{"formula": "LaInAl", "sg": "P-6m2", "xc": "r²SCAN", "closest In–Al contact distance [angstrom]": 2.65, "closest La–In contact distance [angstrom]": 3.48}
{"formula": "lutetium zinc nitride (LuZn3N3)", "sg": "P6_3/mmc", "xc": "r²SCAN", "closest Zn–N contact distance [angstrom]": 1.94, "closest Lu–N contact distance [angstrom]": 2.35}
{"formula": "Al (aluminum)", "sg": "P-62m", "xc": "r²SCAN", "nearest-neighbour Al–Al distance [angstrom]": 2.72}
{"formula": "Ba1 Br2 Eu1 H2", "sg": "P4mm", "xc": "r²SCAN", "closest Eu–H contact distance [angstrom]": 2.54, "closest Ba–H contact distance [angstrom]": 2.64, "closest H–Br contact distance [angstrom]": 3.22, "closest Eu–Br contact distance [angstrom]": 3.26}
{"formula": "intermetallic Y3Mg4Pd4", "sg": "Immm", "xc": "r²SCAN", "closest Mg–Pd contact distance [angstrom]": 2.65, "closest Y–Pd contact distance [angstrom]": 2.96}
{"formula": "intermetallic Cu4Zn4Al", "sg": "I4/mmm", "xc": "r²SCAN", "closest Cu–Zn contact distance [angstrom]": 2.57, "closest Cu–Al contact distance [angstrom]": 2.61}
{"formula": "magnesium silver antimonide (MgAg4Sb2)", "sg": "R-3m", "xc": "r²SCAN", "closest Ag–Sb contact distance [angstrom]": 2.86, "nearest-neighbour Ag–Ag distance [angstrom]": 2.87, "closest Mg–Sb contact distance [angstrom]": 3.10}
{"formula": "intermetallic La8CoGa3", "sg": "P6_3mc", "xc": "r²SCAN", "closest La–Co contact distance [angstrom]": 2.74, "closest La–Ga contact distance [angstrom]": 3.12}
{"formula": "Ca2YIn3", "sg": "P4/mmm", "xc": "r²SCAN", "closest Y–In contact distance [angstrom]": 3.25, "closest Ca–In contact distance [angstrom]": 3.31}
{"formula": "intermetallic SrMg2Cu4", "sg": "I4/mcm", "xc": "r²SCAN", "nearest-neighbour Cu–Cu distance [angstrom]": 2.47, "closest Mg–Cu contact distance [angstrom]": 2.65, "closest Sr–Cu contact distance [angstrom]": 3.28}
{"formula": "SrFeCuAs2", "sg": "I-4m2", "xc": "r²SCAN", "closest Cu–As contact distance [angstrom]": 2.43, "closest Fe–As contact distance [angstrom]": 2.43, "closest Sr–As contact distance [angstrom]": 3.31}
{"formula": "intermetallic LaAu12", "sg": "I4/mmm", "xc": "r²SCAN", "nearest-neighbour Au–Au distance [angstrom]": 2.77, "closest La–Au contact distance [angstrom]": 3.27}
{"formula": "Au1 Ge5 Te4", "sg": "Cm", "xc": "r²SCAN+rVV10", "closest Au–Ge contact distance [angstrom]": 2.58, "closest Ge–Te contact distance [angstrom]": 2.76}
{"formula": "cesium sodium uranium oxide (Cs4NaU3O12)", "sg": "Im-3m", "xc": "r²SCAN", "closest U–O contact distance [angstrom]": 1.88, "closest Na–O contact distance [angstrom]": 2.57, "closest Cs–O contact distance [angstrom]": 3.15}
{"formula": "zirconium rhodium bismuth antimonide (Zr2Rh2BiSb)", "sg": "Pm", "xc": "r²SCAN", "closest Zr–Rh contact distance [angstrom]": 2.68, "closest Rh–Sb contact distance [angstrom]": 2.71, "closest Rh–Bi contact distance [angstrom]": 2.75}
{"formula": "MgIn2Sn", "sg": "Cmmm", "xc": "r²SCAN", "nearest-neighbour In–In distance [angstrom]": 3.16, "closest Mg–Sn contact distance [angstrom]": 3.16}
{"formula": "Cr1 Se1 Te1", "sg": "P3m1", "xc": "r²SCAN+rVV10", "closest Cr–Se contact distance [angstrom]": 2.47, "closest Cr–Te contact distance [angstrom]": 2.74}
{"formula": "intermetallic Fe2CoNi5", "sg": "Pbam", "xc": "r²SCAN", "closest Fe–Co contact distance [angstrom]": 2.46, "nearest-neighbour Ni–Ni distance [angstrom]": 2.47}
{"formula": "niobium platinum germanide (Nb6PtGe)", "sg": "Pm-3", "xc": "r²SCAN", "nearest-neighbour Nb–Nb distance [angstrom]": 2.57, "closest Nb–Pt contact distance [angstrom]": 2.88, "closest Nb–Ge contact distance [angstrom]": 2.89}
{"formula": "calcium iron nitride (Ca3Fe2N4)", "sg": "Imm2", "xc": "r²SCAN", "closest Fe–N contact distance [angstrom]": 1.72, "closest Ca–N contact distance [angstrom]": 2.40}
{"formula": "TbSb2 (terbium diantimonide)", "sg": "Cmce", "xc": "r²SCAN+rVV10", "nearest-neighbour Sb–Sb distance [angstrom]": 2.83, "closest Tb–Sb contact distance [angstrom]": 3.09}
{"formula": "intermetallic Ni2Pd2Cu", "sg": "Cmmm", "xc": "r²SCAN", "nearest-neighbour Ni–Ni distance [angstrom]": 2.32, "closest Ni–Cu contact distance [angstrom]": 2.46, "closest Ni–Pd contact distance [angstrom]": 2.61}
{"formula": "KPtF6", "sg": "R-3m", "xc": "r²SCAN", "closest Pt–F contact distance [angstrom]": 1.90, "closest K–F contact distance [angstrom]": 2.81}
{"formula": "intermetallic La2Ga3Al3", "sg": "P-6m2", "xc": "r²SCAN", "nearest-neighbour Al–Al distance [angstrom]": 2.74, "closest Ga–Al contact distance [angstrom]": 2.75, "closest La–Ga contact distance [angstrom]": 3.20, "closest La–Al contact distance [angstrom]": 3.21}
{"formula": "C8H4N16O2", "sg": "P2_1/c", "xc": "r²SCAN+rVV10", "closest H–N contact distance [angstrom]": 1.03, "closest C–H contact distance [angstrom]": 1.08, "nearest-neighbour N–N distance [angstrom]": 1.26, "closest C–N contact distance [angstrom]": 1.31, "closest O–N contact distance [angstrom]": 1.34}
{"formula": "PtGeO4", "sg": "P2/m", "xc": "r²SCAN", "closest Ge–O contact distance [angstrom]": 1.88, "closest Pt–O contact distance [angstrom]": 1.99}
{"formula": "intermetallic FeNi2Al3", "sg": "P4/mmm", "xc": "r²SCAN", "closest Fe–Al contact distance [angstrom]": 2.47, "closest Ni–Al contact distance [angstrom]": 2.47}
{"formula": "LaMg9Pd2", "sg": "I41/amd", "xc": "r²SCAN", "closest Mg–Pd contact distance [angstrom]": 2.80, "nearest-neighbour Mg–Mg distance [angstrom]": 2.87, "closest La–Mg contact distance [angstrom]": 3.63}
{"formula": "nickel zinc germanide (Ni7Zn6Ge2)", "sg": "Fd-3m", "xc": "r²SCAN", "closest Ni–Zn contact distance [angstrom]": 2.45, "closest Ni–Ge contact distance [angstrom]": 2.46}
{"formula": "intermetallic AgAu10Ga2", "sg": "Fmmm", "xc": "r²SCAN", "closest Au–Ga contact distance [angstrom]": 2.64, "closest Ag–Au contact distance [angstrom]": 2.77, "nearest-neighbour Au–Au distance [angstrom]": 2.81}
{"formula": "intermetallic Sr4IrIn", "sg": "C2/c", "xc": "r²SCAN", "closest Sr–Ir contact distance [angstrom]": 3.03, "closest Sr–In contact distance [angstrom]": 3.49}
{"formula": "TlTi2(PO4)3", "sg": "R-3c", "xc": "r²SCAN", "closest P–O contact distance [angstrom]": 1.53, "closest Ti–O contact distance [angstrom]": 1.94, "closest Tl–O contact distance [angstrom]": 2.86}